Computed values

Calculations on the gold iodide AuI (Cmcm, No. 63) with rev-vdW-DF2 yield an enthalpy of formation of 0.07 eV per atom. In the lab, AuI (P42/ncm) shows a formation enthalpy of 0 eV/atom (298 K).